First-principles data

Rb4SrLa2HfO8 (Cmce) was studied in r²SCAN+rVV10, where its volume per atom equals 18.1 Å³ per atom. Within r²SCAN+rVV10, HgZnBeTe3 (C2221) is found to have a volume per atom of 27.9 Å³ per atom. Zr8O15H2 (Pmm2) was studied in r²SCAN, where its volume per atom equals 10.9 Å³ per atom. Ti2WB6 (P6/mmm) was studied in r²SCAN, where its volume per atom equals 8.5 Å³ per atom. Bi2NiO4 (P21/c) was studied in r²SCAN+rVV10, where its volume per atom equals 14.9 Å³ per atom. Within r²SCAN+rVV10, CaGa2AlAs3 (R3m) is found to have a volume per atom of 22.6 Å³ per atom. Ba2Sr2Ta3NbO14 (Cm) was studied in r²SCAN, where its volume per atom equals 14.4 Å³ per atom. CaHfGeO5 (C2/c) was studied in r²SCAN, where its volume per atom equals 13.3 Å³ per atom. Within r²SCAN+rVV10, Li2Pb2TeSe2 (R-3m) is found to have a volume per atom of 26.1 Å³ per atom. NaNi2Pt4Au3 (R-3m) was studied in r²SCAN, where its volume per atom equals 15.4 Å³ per atom. Within r²SCAN+rVV10, KNaIn2Te4 (P4/mcc) is found to have a volume per atom of 32.3 Å³ per atom. Within r²SCAN+rVV10, Ta3Se (P4/nmm) is found to have a volume per atom of 18.7 Å³ per atom. Within r²SCAN+rVV10, Rb5H4 (P-3m1) is found to have a volume per atom of 31.3 Å³ per atom. Ac3TlO (Pm-3m) was studied in r²SCAN+rVV10, where its volume per atom equals 29.4 Å³ per atom. OsC2O2IBr (Cc) was studied in r²SCAN+rVV10, where its volume per atom equals 20.6 Å³ per atom. Within r²SCAN+U+rVV10, Ni3(Se2O7)(SeO4)2 (C2/c) is found to have a volume per atom of 12.7 Å³ per atom.